Calculated properties

In2AuCl3 (P-3m1), at 3 GPa / GGA-PBE / volume: 26 Å³/atom
Ir5Sn7 (I4mm) / GGA-PBE / volume: 21 Å³/atom
tetragonal YPb2TaO6 (P4/mmm, no. 123), at 12 GPa / CHGNet 0.3.0 (machine-learned potential) / volume: 14 Å³/atom
SnSi7 (Amm2) / CHGNet 0.3.0 (machine-learned potential) / volume: 22 Å³/atom
cubic GaAlO3 (Pm-3m, no. 221) / MS2 / volume: 10 Å³/atom
tetragonal Cu5FBr4 (I4/mmm, no. 139), at 9 GPa / GFN1-xTB (tight binding) / volume: 17 Å³/atom
MgTi4O8 (R-3m), +1.5% biaxial strain in the (0001) plane / rSCAN / volume: 11 Å³/atom
trigonal WSnC2 (P3m1, no. 156) / PET-OMat-S (machine-learned potential) / volume: 15 Å³/atom
tetragonal Sr2HfTiO6 (P4/mmm, no. 123), at 10 GPa / MACE-MPA-0 (machine-learned potential) / volume: 13 Å³/atom
cubic SrCaSn2O6 (Fm-3m, no. 225) / GGA-PBE / volume: 14 Å³/atom
PbGeSi4 (Imm2) / PET-MAD-S 1.6 (machine-learned potential) / volume: 24 Å³/atom
CrVCN (Cm) / MACE-MPA-0 (machine-learned potential) (remark: not the ground state) / volume: 9 Å³/atom